Within HSE06, Ti₂Pt₂GeSi (P4̄m2) is found to have a calculated smallest direct gap of 1.690 eV and a hole mass (harmonic mean over directions) of 0.624 m_e.